Formula  Space group  Theory  Formation energy [eV atom⁻¹]
Cr(BF4)F  C2/c  DFT (r2SCAN)  -2.91
BaSb2O6 (barium metaantimonate)  P-31m  hybrid DFT (HSE06)  -1.93